{"formula": "am-Al2O3 with a surface OH concentration of 7.2 per nm²", "case": "surface Al atom (bonded to 4 O, and to F of the adsorbate; 1.5 Å below the adsorbate-free surface's top heavy atom) beside reacted ClF3 (split into ClFO (with O from the slab, with no bond to the surface) and 2 × F (on Al)), coverage 0.90 per nm²", "xc": "r2SCAN on r2SCAN+rVV10 geometries", "remark": "one small patch, and a learned potential made the glass; the surface is metastable, as it has a lower form; other products may be lower", "ground-state Bader charge of Al [e]": 2.50, "final-state partial charge on Al from Bader analysis, including the charge of the core hole [e]": 2.98}
{"formula": "AlN(0001) with 75% F coverage relative to the top-layer Al sites", "case": "Al atom (in C2H6Al; bonded to 2 C, and to 2 F of the surface) of reacted AlMe2Cl (split into C2H6Al (on Al and F) and Cl (on Al)), coverage 1.00 per nm²", "xc": "r2SCAN on r2SCAN+rVV10 geometries", "remark": "the slab has an unscreened polarization field; other products may be lower", "ground-state Bader charge of Al [e]": 2.40, "final-state partial charge on Al from Bader analysis, including the charge of the core hole [e]": 2.64, "screening electrons gained by the adsorbate with the core hole (Bader count, which overstates charge transfer)": 0.22}